crystal	space group	case	method	remark	result
Ga7PAs2Sb4	#44	neutral Sb vacancy (V_Sb) (site 1 of 4), 28-atom cell, from the pure elements	hybrid DFT (HSE06)	doubtful: it includes the strain energy of another functional's geometry	defect formation energy 3.08 eV
AgBrCl	#8	freestanding sheet, 2 layers	rVV10	-	cleavage energy 0.34 J/m2
Ta-Rh-Pd compound Ta5Rh4Pd	#123	(101) facet, 5.6 Å film	r2SCAN+SOC	doubtful	density of states within about 0.2 eV of the Fermi level 0.941 states/eV per atom
Ti-In compound Ti3In	#225	neutral N in an interstitial position (N_i), 32-atom cell, Ti-rich	DFT-PBEsol	-	defect formation energy -2.80 eV
WIr2Al	-	(110) film, about 10 Å thick, with Ag for the outermost Al	DFT (r2SCAN)	-	work function 5.01 eV
Cd4Hg2MgZnTe8	P1	-	PET-OMat-S+D3(BJ) (machine-learned potential)	-	volume 33.7 Å³/atom
ordered GaP0.75As0.25	#160	Cd on the Ga site (Cd_Ga) (site 6 of 8), 1 in 24	mBEEF	doubtful: it includes the strain energy of another functional's geometry	substitution energy 1.59 eV
zirconium zinc sulfide Zr4Zn2S	#12	(100) facet, 8.9 Å film	HSEsol	-	calculated band gap 0.00 eV
InGa3Te3S	#156	neutral native Te interstitial (Te_i), 32-atom cell, from the pure elements	PBEsol+D3	doubtful: it includes the strain energy of another functional's geometry	defect formation energy 1.42 eV
Ca-Mg-Au compound CaMgAu2	#166	(11-20) facet, 9.3 Å film	MGGAC	-	density of states within about 0.2 eV of the Fermi level 0.426 states/eV per atom
D022 TiAl3	I4/mmm	Pd substituting for Al (site 2 of 2), 1 in 27	DFT-PBEsol	-	density of states within about 0.4 eV of the Fermi level 0.542 states/eV per atom
silver copper indium telluride AgCu3In4Te8	#1	Ni on the Cu site (Ni_Cu) (site 1 of 3), 1 in 6	BEEF-vdW	doubtful: the moment doesn't fit the electron count, so bands are partly filled on this k-mesh	net spin moment of the cell 1.145 μB; largest spin moment on one atom 0.639 μB